Simulation summary

[B3LYP-D4/C-PCM with no outer waters] water-solvated [CrO3(H3PO4)] complex, tetrahedral, singlet, ligand bound by 1 phosphoryl O, protonated at phosphoryl O ×3; ligand, in any protonation state: phosphate: length of the O–H bond to the most positive H atom = 0.977 angstrom, ZPE = 156.4 kJ mol⁻¹, number of atoms coordinated to Cr = 4
[B3LYP-D4/C-PCM with no outer waters] [Mn(C2H3O2)(H2O)5]²⁺ complex in water, octahedral, quintet, ligand bound by 1 carboxyl O; ligand, in any protonation state: acetate: length of the O–H bond to the most positive H atom = 0.975 angstrom, ZPE = 459.7 kJ mol⁻¹, number of atoms coordinated to Mn = 6